Calculated properties

BiSb3Te6 [R-3m, no. 166] by HSE06 → theoretical monolayer bandgap Eg 1.17 eV
CrISe [Cmcm, no. 63] by HSE06 → theoretical monolayer bandgap Eg 0.98 eV
FeO(OH) [Cmc21] by HSE06 → theoretical monolayer bandgap Eg 3.34 eV
BrKS6 [P-1, no. 2] by HSE06 → theoretical monolayer bandgap Eg 3.39 eV
As2SO6 [P21212] by HSE06 → theoretical monolayer bandgap Eg 5.91 eV
AsBrF6Pd [P1, no. 1] by HSE06 → theoretical monolayer bandgap Eg 1.55 eV
Cl4LiTi [P2/m, no. 10] by HSE06 → theoretical monolayer bandgap Eg 2.97 eV
Ba8ORh2 [C2/m, no. 12] by r2SCAN+rVV10 → theoretical monolayer bandgap Eg 0.00 eV